DFT results

MoCl3* on Si-terminated Mo3Si(110); detailed balance with unit sticking on r2SCAN+rVV10//rev-vdW-DF2 (remark: the same calculation in rev-vdW-DF2 missed its lab check on binding energies); log10 of the desorption rate constant in s⁻¹ (200 °C): -22.1; log10 of the desorption rate constant in s⁻¹ (300 °C): -15.1; log10 of the desorption rate constant in s⁻¹ (400 °C): -10.2
C2H2 adsorbed on Si-terminated TaSi2(10-12); detailed balance with unit sticking on optB88-vdW//rev-vdW-DF2 (remark: the same calculation in rev-vdW-DF2 missed its lab check on binding energies); log10 of the desorption rate constant in s⁻¹ (200 °C): -9.4; log10 of the desorption rate constant in s⁻¹ (300 °C): -4.8; log10 of the desorption rate constant in s⁻¹ (400 °C): -1.5
SiHBr3/t-MoSi2(112) (Si-terminated); detailed balance with unit sticking on optB88-vdW//rev-vdW-DF2 (remark: the same calculation in rev-vdW-DF2 missed its lab check on binding energies); log10 of the desorption rate constant in s⁻¹ (200 °C): 10.8; log10 of the desorption rate constant in s⁻¹ (300 °C): 11.8; log10 of the desorption rate constant in s⁻¹ (400 °C): 12.4
cyclo[C(CO)CHCHCHCH] adsorbed on Rh(211); detailed balance with unit sticking on rev-vdW-DF2 (remark: this method missed its lab check on binding energies); log10 of the desorption rate constant in s⁻¹ (200 °C): -20.7; log10 of the desorption rate constant in s⁻¹ (300 °C): -13.7; log10 of the desorption rate constant in s⁻¹ (400 °C): -8.9
SiF2(CH3)2_ads on molybdenum (110); detailed balance with unit sticking on optB88-vdW//rev-vdW-DF2 (remark: the same calculation in rev-vdW-DF2 missed its lab check on binding energies); log10 of the desorption rate constant in s⁻¹ (200 °C): 10.6; log10 of the desorption rate constant in s⁻¹ (300 °C): 11.4; log10 of the desorption rate constant in s⁻¹ (400 °C): 12.0
SiH3Cl* on Si-terminated NiSi2(111); detailed balance with unit sticking on optB88-vdW//rev-vdW-DF2 (remark: the same calculation in rev-vdW-DF2 missed its lab check on binding energies); log10 of the desorption rate constant in s⁻¹ (200 °C): 11.6; log10 of the desorption rate constant in s⁻¹ (300 °C): 12.1; log10 of the desorption rate constant in s⁻¹ (400 °C): 12.4
CH3C(O)CHCCH2 adsorbed on the Al/Sc-terminated Al3Sc(111) surface; detailed balance with unit sticking on optB88-vdW//rev-vdW-DF2 (remark: the same calculation in rev-vdW-DF2 missed its lab check on binding energies); log10 of the desorption rate constant in s⁻¹ (200 °C): -15.3; log10 of the desorption rate constant in s⁻¹ (300 °C): -9.2; log10 of the desorption rate constant in s⁻¹ (400 °C): -5.0
Co(CO)4 adsorbed on the Al/Co-terminated CoAl(110) surface; detailed balance with unit sticking on RPBE//rev-vdW-DF2 (remark: the same calculation in rev-vdW-DF2 missed its lab check on binding energies; some starts fell apart, so it may be short-lived); log10 of the desorption rate constant in s⁻¹ (200 °C): -6.3; log10 of the desorption rate constant in s⁻¹ (300 °C): -2.0; log10 of the desorption rate constant in s⁻¹ (400 °C): 1.0
Ta(N(CH3)2)5 adsorbed on Al-terminated Al3Ta(110); detailed balance with unit sticking on r2SCAN+rVV10//rev-vdW-DF2 (remark: the same calculation in rev-vdW-DF2 missed its lab check on binding energies); log10 of the desorption rate constant in s⁻¹ (200 °C): 9.7; log10 of the desorption rate constant in s⁻¹ (300 °C): 11.2; log10 of the desorption rate constant in s⁻¹ (400 °C): 12.2
SiCl3OH adsorbed on Si-terminated Mo5Si3(110); detailed balance with unit sticking on r2SCAN+rVV10//rev-vdW-DF2 (remark: the same calculation in rev-vdW-DF2 missed its lab check on binding energies); log10 of the desorption rate constant in s⁻¹ (200 °C): 12.0; log10 of the desorption rate constant in s⁻¹ (300 °C): 12.8; log10 of the desorption rate constant in s⁻¹ (400 °C): 13.3
NO_ads on tungsten (110); detailed balance with unit sticking on r2SCAN+rVV10//rev-vdW-DF2 (remark: the same calculation in rev-vdW-DF2 missed its lab check on binding energies; some starts fell apart, so it may be short-lived); log10 of the desorption rate constant in s⁻¹ (200 °C): -24.6; log10 of the desorption rate constant in s⁻¹ (300 °C): -17.3; log10 of the desorption rate constant in s⁻¹ (400 °C): -12.3
HN(CH3)2* on Al-terminated Al3Ti(110); detailed balance with unit sticking on rev-vdW-DF2 (remark: this method missed its lab check on binding energies); log10 of the desorption rate constant in s⁻¹ (200 °C): 5.6; log10 of the desorption rate constant in s⁻¹ (300 °C): 7.5; log10 of the desorption rate constant in s⁻¹ (400 °C): 8.8